The (11-20) surface of AlBNP [P3m1] (9.5 Å film) was studied in MS2, where its ionization energy equals 5.20 eV.